First-principles data

Within TM, pseudobrookite Sc2TiO5 (remark: doubtful: it includes the strain energy of another functional's geometry) is found to have a heat of formation of -3.43 eV per atom.
Within HSEsol, a (110)-oriented surface of tetragonal Mo4Rh5Zn in P4/mmm (7.7 Å thick layer) is found to have a theoretical band gap E_g of 0.00 eV.
The (100) surface of Ruddlesden-Popper Sr2TiO4 in I4/mmm (3.9 Å film) was studied in hybrid DFT (HSE06), where its average distance from each atom to its closest neighbor equals 2.037 angstrom, its film thickness (nucleus to nucleus) equals 2.825 angstrom and its shortest interatomic distance d_min equals 1.799 angstrom.
Within HISS, a (100)-oriented surface of tetragonal MgZn2Te3 in I-4m2 (6.5 Å thick layer) is found to have a theoretical band gap E_g of 2.77 eV.
Within r²SCAN-L, a substitutional Si impurity at the Ge site (Si_Ge) in cubic V6GeSb in Pm-3 (1 out of 4) (remark: doubtful: it includes the strain energy of another functional's geometry) is found to have a ΔE_sub of -0.42 eV.
rhombohedral Ni3Au3Te8 in R-3m was studied in BLYP, where its electronic density of states near the Fermi level (within about 0.4 eV) equals 0.644 states/eV per atom.
Zn2CdInGa2 in P4mm was studied in vdW-DF3-opt2 (remark: doubtful), where its ΔE_mix vs. P4/nmm ZnInGa and P4/nmm ZnCdGa equals 2.727 meV/atom.
A substitutional Co impurity at the Ru site (Co_Ru) in monoclinic Hf2RuSi2 in C2/m (1 out of 6) was studied in DFT (r2SCAN), where its electronic density of states near the Fermi level (within about 0.4 eV) equals 0.465 states/eV per atom.